DFT results

AlGaPAs in Cm by DFT (LDA) (remark: doubtful: it includes the strain energy of another functional's geometry) → Ga2PAs–Al2PAs mixing energy (P3m1 endmembers as reference) 6.458 meV atom⁻¹